GGA-PBEsol predicts that interstitial H at the Σ5 (210)[001] symmetric tilt grain boundary in diamond-cubic Si (charge +1, one solute atom per 0.99 nm²) (remark: not checked against measurements; no finite-size charge correction) has a segregation energy from an interstitial site in bulk Si (negative if bound) (most stable site) of -0.35 eV.